Simulation summary

| formula | symmetry | theory | result |
|---|---|---|---|
| Li3Ru2O6 | C2/m, no. 12 | r²SCAN | NN Ru–O separation 1.96 Å; NN Li–O separation 2.04 Å |
| Mg4Au3 | R-3m, no. 166 | r²SCAN | bandwidth of hyperbolic dispersion 0.00 eV; avg. Im ε_inter for λ from 800 to 2500 nm 46 |